First-principles data

When a C atom (in C10H10LaO3; bonded to H, 2 C and La; C-C 1.41 to 1.42 Å, C-La 2.83 Å; one of 5 alike) of the adsorbed product of the step O-La(C5H5)2* + O3 → O-La(C5H5)(C5H5O3)* (earlier: LaCp3 binds at O-H and loses Cp as CpH) on SiO2(101) (α-cristobalite, single SiOH: 4.9 nm⁻²) (coverage 0.61 per nm²) is calculated with HSE06 ΔSCF on r²SCAN+rVV10 geometries (remark: not checked against measurements; the product may have lower forms), the core-level C 1s binding-energy shift (relative to C bonded to H, 2 C and La in gaseous LaCp3) is -0.34 eV.